Calculated properties

| crystal | symmetry | theory | result |
|---|---|---|---|
| NaZn(CO₃)(OH) | Pc | DFT-r2SCAN | O 2p electron count per atom (filled states) 5.0; DOS-weighted average of E − E_VBM over occupied O 2p states -3.34 eV |
| KAgZnCl₅ | C2/c | r²SCAN+rVV10 | magnetic moment 0.00 μ_B/atom |